[r2SCAN+rVV10] NaPt3O4 (Pm-3n), Mn_{Pt} center, 1 in 12: substitutional energy = -3.11 eV